{"formula": "C7H6ClN5", "sg": "#14", "xc": "r²SCAN+rVV10 shifted to the HSE06 gap", "refractive index in the long-wavelength limit": 1.78, "high-frequency dielectric constant": 3.17, "index of refraction at 589 nm": 1.82, "long-wavelength birefringence": 0.269, "Δn at 589 nm": 0.294, "Abbe no.": 25}
{"formula": "CsNaPb2Cl6", "sg": "#146", "xc": "r²SCAN shifted to the HSE06 gap with spin–orbit coupling", "refractive index in the long-wavelength limit": 1.93, "high-frequency dielectric constant": 3.71, "index of refraction at 589 nm": 2.03, "long-wavelength birefringence": 0.007, "Δn at 589 nm": 0.013, "Abbe no.": 10}
{"formula": "Na8SnSi6O18", "sg": "R-3m", "xc": "r²SCAN shifted to the HSE06 gap", "refractive index in the long-wavelength limit": 1.57, "high-frequency dielectric constant": 2.46, "index of refraction at 589 nm": 1.58, "long-wavelength birefringence": 0.016, "Δn at 589 nm": 0.016, "Abbe no.": 68}
{"formula": "Rb3CeAc2Te6", "sg": "C2/m", "xc": "r²SCAN+rVV10 shifted to the HSE06 gap", "refractive index in the long-wavelength limit": 2.17, "high-frequency dielectric constant": 4.70, "index of refraction at 589 nm": 2.27, "long-wavelength birefringence": 0.096, "Δn at 589 nm": 0.121, "direct absorption onset at α = 1 μm⁻¹ [eV]": 3.73}
{"formula": "CsCrV2O7", "sg": "#13", "xc": "r²SCAN+U shifted to the HSE06 gap", "refractive index in the long-wavelength limit": 2.13, "high-frequency dielectric constant": 4.52, "index of refraction at 589 nm": 2.21, "long-wavelength birefringence": 0.173, "Δn at 589 nm": 0.204, "Abbe no.": 18}
{"formula": "BaBi2O6", "sg": "Fddd", "xc": "r²SCAN shifted to the HSE06 gap", "refractive index in the long-wavelength limit": 2.01, "high-frequency dielectric constant": 4.06, "index of refraction at 589 nm": 2.11, "long-wavelength birefringence": 0.028, "Δn at 589 nm": 0.031, "direct absorption onset at α = 1 μm⁻¹ [eV]": 3.07}
{"formula": "SrLaAgTe2S", "sg": "#63", "xc": "r²SCAN+rVV10 shifted to the HSE06 gap", "refractive index in the long-wavelength limit": 2.76, "high-frequency dielectric constant": 7.61, "index of refraction at 589 nm": 3.18, "long-wavelength birefringence": 0.122, "Δn at 589 nm": 0.300, "direct absorption onset at α = 1 μm⁻¹ [eV]": 2.17}
{"formula": "LiSr2ReO6", "sg": "#87", "xc": "r²SCAN shifted to the HSE06 gap", "refractive index in the long-wavelength limit": 2.22, "high-frequency dielectric constant": 4.93, "index of refraction at 589 nm": 2.34, "long-wavelength birefringence": 0.003, "Δn at 589 nm": 0.006, "Abbe no.": 13}
{"formula": "Li3Ca2NpS6", "sg": "#12", "xc": "r²SCAN shifted to the HSE06 gap", "refractive index in the long-wavelength limit": 2.32, "high-frequency dielectric constant": 5.37, "index of refraction at 589 nm": 2.52, "long-wavelength birefringence": 0.038, "Δn at 589 nm": 0.074, "direct absorption onset at α = 1 μm⁻¹ [eV]": 2.43}
{"formula": "CoMnO4", "sg": "#12", "xc": "r²SCAN+U+rVV10 shifted to the HSE06 gap", "refractive index in the long-wavelength limit": 2.67, "high-frequency dielectric constant": 7.13, "index of refraction at 589 nm": 2.93, "long-wavelength birefringence": 0.585, "Δn at 589 nm": 0.700, "direct absorption onset at α = 1 μm⁻¹ [eV]": 2.55}
{"formula": "Cs5TaO4F2", "sg": "#38", "xc": "r²SCAN+rVV10 shifted to the HSE06 gap", "refractive index in the long-wavelength limit": 1.66, "high-frequency dielectric constant": 2.75, "index of refraction at 589 nm": 1.68, "long-wavelength birefringence": 0.007, "Δn at 589 nm": 0.008, "Abbe no.": 51}
{"formula": "Rb2MnU3O12", "sg": "R-3m", "xc": "r²SCAN+U shifted to the HSE06 gap", "refractive index in the long-wavelength limit": 2.11, "high-frequency dielectric constant": 4.46, "index of refraction at 589 nm": 2.22, "long-wavelength birefringence": 0.069, "Δn at 589 nm": 0.081, "Abbe no.": 13}